Simulation summary

gaseous MoCl4, name: molybdenum tetrachloride; binary-encounter-Bethe (BEB) theory on G0W0 levels//ωB97X-D3(BJ) (remark: not checked against measurements); total electron-impact ionization cross section at 70 eV 18.2 Å²; total electron-impact ionization cross section at 100 eV 17.5 Å²; total electron-impact ionization cross section at 200 eV 13.6 Å²; total electron-impact ionization cross section at 500 eV 7.86 Å²; total electron-impact ionization cross section at 1000 eV 4.73 Å²
gaseous Hf(OEt)2, name: diethoxohafnium; binary-encounter-Bethe (BEB) theory on G0W0 levels//ωB97X-D3(BJ) (remark: not checked against measurements); Maxwellian electron-impact ionization rate coefficient at Te = 2 eV 2.3e-15 m³/s; Maxwellian electron-impact ionization rate coefficient at Te = 3 eV 1e-14 m³/s; Maxwellian electron-impact ionization rate coefficient at Te = 5 eV 4.3e-14 m³/s; Maxwellian electron-impact ionization rate coefficient at Te = 10 eV 1.7e-13 m³/s
cubic yttria [Ia-3], interstitial Mn atom; r²SCAN (remark: this charge state isn't settled; may be far off, from a poor partition); manganese Bader net charge at a total defect charge of -2 -0.13 e
HfZrO4 [Pc], Sc on Hf's site next to interstitial H, polar orthorhombic phase, Hf and Zr in alternate (001) planes, charge -1, spin 1/2, about C1 symmetry, nucleus: Zr with 7 O at 2.05 to 2.25 Å, 3.54 Å from the atom with the most spin; PBEsol on HSE06 geometries (remark: hardly checked against measurements for such a metal; this charge is never the stable one; the orbital term is left out, and may be large; the isotropic part lacks core polarization); axial hyperfine parameter b of ⁹¹Zr (defined by A∥ = a + 2b) 1.27 MHz
Al,H-codoped t-Hf0.5Zr0.5O2 (P42/nmc) with 6.25% Al on the cation sublattice and 3.12% H on the anion sublattice, 0 GPa, Hf15Zr15Al2O62H2 quasirandom supercell, single configuration; HSE06 (remark: not checked against measurements; the tetragonal cell is distorted, and is tetragonal only on average); theoretical band gap (counting any defect levels) 5.59 eV
m-hafnia, substitutional Y on the Hf site adjacent to substitutional S on the O site, S = 1/2 center of charge 0 and roughly C1 symmetry, on the O site coordinated by 3 Hf at 2.08 Å on average; DD-PBE0 on HSE06 geometries (remark: this charge is never the stable one); total spin-up minus spin-down population of the Hf atoms 0.00 electrons; total spin-up minus spin-down population of the O atoms 0.42 electrons; total spin-up minus spin-down population of the S atoms 0.56 electrons; total spin-up minus spin-down population of the Y atoms 0.02 electrons
A-lanthana, substitutional N on the O site adjacent to substitutional Ge on the La site, charge +3, spin 1/2, on the O site with 4 La at a mean 2.39 Å, about C1 symmetry, nucleus: La with 7 O at 2.32 to 2.85 Å and 1 N at 2.86 Å, 2.86 Å from the atom with the most spin; HSE06 (remark: the isotropic part lacks core polarization); isotropic hyperfine constant a_iso of ¹³⁹La -15.7 MHz; lanthanum-139 axial hyperfine parameter b (with A∥ = a + 2b) 3.28 MHz
α-aluminum oxide, substitutional Ag on the Al site, charge +1, spin 1/2, about C1 symmetry, nucleus: O with 3 Al at 1.85 to 1.99 Å and 1 Ag at 2.12 Å, 2.12 Å from the atom with the most spin; HSE06; a_iso(¹⁷O) -55.6 MHz; anisotropic part b of the ¹⁷O hyperfine interaction (A∥ = a_iso + 2b) -41.6 MHz; atomic spin population (Voronoi partitioning) 0.238 electrons; PAW-sphere s spin population of the atom 0.008 electrons; p-orbital spin population in the atom's PAW sphere 0.211 electrons
gaseous FeCpMe(CO)2, name: dicarbonyl(cyclopentadienyl)(methyl)iron; ωB97M-V//ωB97X-D3(BJ); Fe 3d weight in the hole orbital created by vertical ionization 82 %; C 2p weight in the hole orbital created by vertical ionization 11 %; RMS radius of the vertically ionized orbital 1.2 angstrom
Br in place of one N atom 4.8 Å below the N-terminated ε-TaN(10-11) surface; RPBE on rescaled rev-vdW-DF2 geometries (remark: the same calculation in rev-vdW-DF2 missed its lab check on pure metals); E_f(Br_N) with μ_Br = E(HBr, g) − ½ E(H2) and μ_N = E(NH3, g) − 3/2 E(H2) 7.55 eV
additional O atom in a-Ti47N33O20, multi-cell average, minimum-energy site; r²SCAN (remark: a most stable site has a host atom moved to another place, and a lower one may have been missed; a learned potential made the glass); nearest-neighbour distance of O 1.93 angstrom; oxygen coordination number 3.7
amorphous oxide of Ga and Zn in the atomic ratio 2:1, Ga atom (bonded to 5 O; to 4 O without the defect; 3.34 Å from the defect) at an O vacancy (charge 0; the missing O was bonded to 2 Ga and 1 Zn; nearest metals Zn at 1.5 Å, Ga at 1.6 Å, Ga at 1.8 Å, Ga at 3.1 Å and Ga at 3.3 Å); LAK on r2SCAN geometries (remark: such values missed their lab check; a learned potential made the glass); ⁷¹Ga NMR quadrupolar coupling parameter C_Q -13.9 MHz
V_O with added H near the a-Hf0.5Zr0.5O2/a-SiO2 interface, at a depth of 0.3 Å in amorphous Hf0.5Zr0.5O2 from interface 1; TASK (remark: one site in one model; one charge is only metastable; the passivant doesn't stay bonded at the defect; includes a wider rearrangement of the stack; the same calculation in HSE06 missed its lab check); ε(+2/+1) − E_VBM, a-Hf0.5Zr0.5O2 -1.12 eV
wurtzite AlN [P63mc], B on Al's site next to Hf on Al's site, charge 0, spin 1/2, about C1 symmetry, nucleus: Al with 4 N at 1.88 to 1.95 Å, 2.87 Å from the atom with the most spin; r2SCAN on HSE06 geometries (remark: the isotropic part lacks core polarization); ²⁷Al isotropic hyperfine coupling constant 5.58 MHz; ²⁷Al anisotropic hyperfine constant b (A∥ = a + 2b) 5.62 MHz
CCHCHCHCO* on Ir(100); rev-vdW-DF2; shortest interfacial C–Ir bond, adsorbate C to surface Ir 2.01 angstrom; longest carbon-carbon bond length in the adsorbate 1.51 angstrom; intramolecular C–H bond length of the adsorbed species 1.10 angstrom; intramolecular C–O bond length of the adsorbed species 1.21 angstrom
amorphous In-Ga oxide (In:Ga = 2:1), In atom (bonded to 6 O; 3.58 Å from the defect) at interstitial H (charge -1; as H on metal; nearest metals In at 2.0 Å, In at 2.0 Å, Ga at 3.0 Å, Ga at 3.2 Å and In at 3.5 Å); LAK on r2SCAN geometries (remark: such values missed their lab check, which had only other elements; a learned potential made the glass; usually not the lowest form at this charge; includes a lasting rearrangement of the glass); C_Q(¹¹⁵In) 166 MHz
Ti_Ta substitutional defect in amorphous Ir45Ta55, averaged over the different sites; PBEsol on r2SCAN geometries (remark: not checked against measurements; a learned potential made the glass; only 2 sites gave a value); substitutional defect formation energy (bulk Ti and bulk Ta reservoirs) -0.47 eV
N vacancy decorated with 2 H atoms in the interfacial region of Al2O3 on GaN(0001), 4.1 Å from the Al2O3/Ga-face GaN(0001) interface (interface 1), on the GaN side; HISS (remark: one site in one model; not checked against measurements); binding energy relative to 2 atomic H (positive if bound), Fermi level at the center of the GaN bandgap 4.53 eV; Eb relative to 2 isolated H atoms (Eb > 0 if bound), EF at the conduction band minimum of GaN 4.16 eV
stibnite antimony sulfide, substitutional Ga on the Sb site, Wyckoff position 4c, coordinated by 5 S at an average distance of 2.70 Å; DD-RSH-CAM (remark: a further charge may be stable; a charge may not be stable); most positive stable charge 0.00 e
h-boron nitride, substitutional Si on the B site adjacent to substitutional Be on the B site, at the measured lattice, charge +1, spin 1/2, about C1 symmetry, nucleus: B with 3 N at 1.42 to 1.46 Å, 1.46 Å from the atom with the most spin; HSE06; CQ(¹¹B) 3.70 MHz; ηQ 0.16; atomic spin population (Voronoi partitioning) -0.014 electrons; PAW-sphere s spin population of the atom -0.004 electrons; p-orbital spin population in the atom's PAW sphere -0.019 electrons
α-quartz silicon dioxide [P3221], interstitial Na atom adjacent to substitutional S on the O site, charge 0, spin 1/2, about C1 symmetry, nucleus: Na with 5 O at 2.17 to 2.59 Å and 1 S at 2.69 Å, part of the defect, 2.85 Å from the atom with the most spin; DD-PBE0 on HSE06 geometries (remark: the isotropic part lacks core polarization); isotropic ²³Na HFCC 3.22 MHz; ²³Na axial hyperfine parameter b (with A∥ = a + 2b) 0.38 MHz
rhombohedral perovskite LAO, substitutional N on the O site adjacent to substitutional Ca on the La site, charge +2, atom: N with 2 O at 1.51 Å, 1 Al at 1.84 Å, 1 Ca at 2.29 Å and 3 La at 3.17 to 3.24 Å, part of the defect; r²SCAN; net Bader charge on N in the ground state -0.43 e
amorphous oxide of In and Ga in the atomic ratio 1:5, O atom (neighbours Ga at 1.80 Å (which has 4 O), Ga at 1.86 Å (5 O), In at 2.14 Å (4 O); 3.3 Å from the defect) at an O vacancy with one H 2.8 Å away (charge 0; as H on metal; the missing O was bonded to 1 In and 2 Ga; the metals nearest to the vacant site are Ga at 2.1 Å, In at 2.2 Å, Ga at 2.6 Å, In at 2.8 Å and Ga at 3.2 Å); HSE06 on r2SCAN geometries (remark: not checked against measurements; a learned potential made the glass; this form is never the stable one in HSE06); A_iso(¹⁷O) -112 MHz; ¹⁷O hyperfine principal value (smallest in magnitude) -98.0 MHz; oxygen-17 principal hyperfine parameter A of intermediate magnitude -98.0 MHz; principal ¹⁷O hyperfine coupling constant of largest magnitude -139 MHz
HF-induced Si–Si bond scission in the silicon model cluster SiH(SiH3)2–SiH3 in the aqueous phase, no added explicit water, 1 mol L⁻¹ etchant, direct reaction path bypassing any adduct; DLPNO-CCSD(T)/CBS//B3LYP-D4 plus ωB97M-V/SMD solvation (remark: this method missed its lab check; the change with temperature is unreliable); log10 of the reaction rate per bond in 1/s from the Eyring equation at 80 °C with 1 M etchant -18.0